Computed values

Within r²SCAN, Rb₃VO₄ in P4̄3m is found to have an effective mass of electrons of 0.83 m₀.

Within HSE, Ni₄GeSi in P4/mmm (remark: without LO-TO splitting) is found to have a highest phonon wavenumber at q = 0 (without LO–TO splitting) of 419 cm-1.

Within GGA-PBEsol, Sc₄Se₃STe₂ in C2 ((010) plane strained biaxially by -2%) is found to have a computed energy band gap of 0.19 eV.

ZrAuGa in P6₃/mmc was studied in GGA-PBEsol, where its enthalpy of formation equals -0.64 eV/atom.